DFT results

Crystal, Symmetry, Theory, Result, expt.
ThNiAl2, "Cmcm, #63", DFT-r2SCAN, D_calc 7.55 g/cc; energy above the lowest-energy combination of other phases 37 meV/atom; atomisation energy per atom 5.02 eV/atom; electronic DOS g(E_F) 0.47 per eV per atom, -
Tl2GeTe5, "P4/mbm, #127", r2SCAN+rVV10, D_calc 7.19 g/cc; energy above the lowest-energy combination of other phases -3 meV/atom; atomisation energy per atom 2.85 eV/atom, "density 7.34 g/cm³ (tetragonal, X-ray density)"
EuAu2In, Fm-3m, DFT-PBE, D_calc 11.84 g/cc; energy above the lowest-energy combination of other phases 14 meV/atom; atomisation energy per atom 3.21 eV/atom; electronic DOS g(E_F) 0.85 per eV per atom, -
KNi2GeP, Cm, DFT-r2SCAN, D_calc 4.32 g/cc; energy above the lowest-energy combination of other phases 30 meV/atom; atomisation energy per atom 3.90 eV/atom; electronic DOS g(E_F) 0.36 per eV per atom, -